Simulation summary

formula & symmetry & system & theory & remark & PL peak position for radiative hole capture by the 0 charge state [eV] \\
\hline
Pb2ZrTiO6 (lead zirconate titanate 50/50) & R3m, rhombohedral & bismuth substituting for lead (BiPb), at the 3a Wyckoff position with 9 O nearest neighbours, average distance 2.77 Å & r2SCAN with HSE06 band edges + a polaron self-interaction correction & a lower state may be missing; a charge may not be stable; such peaks were too low in GaN; this method missed its lab check on levels & 2.55 \\